Simulation summary

We ran HISS on Pd2Ga [C2/m] and found that its density of states within about 0.2 eV of the Fermi level is 0.232 states/eV per atom.
We ran HSE on ZrScC4 (zirconium scandium carbide) [P6/mmm] (on the lattice of ZrScB4) and found that its density of states within about 0.2 eV of the Fermi level is 0.280 states/eV per atom.
When Rb2BaPtO4 [I-4m2] is calculated with OFR2 (remark: doubtful: a missing or small moment may come from starting with too little spin, or none), the density of states within about 0.2 eV of the Fermi level is 1.396 states/eV per atom.
We ran AM05 on NbZrW2C4 (niobium zirconium tungsten carbide) [P2/m] (on the lattice of HfZrW2C4) and found that its density of states within about 0.2 eV of the Fermi level is 0.367 states/eV per atom.
When Ti2Nb2B3 (titanium niobium boride) [R-3m] (on the lattice of Ti2Nb2C3) is calculated with GGA-PBEsol, the density of states within about 0.2 eV of the Fermi level is 0.713 states/eV per atom.
We ran r²SCAN on the Mn-Co-Ga compound MnCo3Ga4 [P4/mmm] and found that its density of states within about 0.2 eV of the Fermi level is 0.369 states/eV per atom, its spin polarisation near the Fermi level is -3.21 % and its largest spin moment on one atom is 2.907 μB.
When ordered Ta0.625Nb0.375 [P4/mmm] is calculated with SCAN, the density of states within about 0.2 eV of the Fermi level is 1.445 states/eV per atom.
When Mg2Hf2Mn [I4/mmm] is calculated with r²SCAN (remark: doubtful), the density of states within about 0.2 eV of the Fermi level is 0.585 states/eV per atom.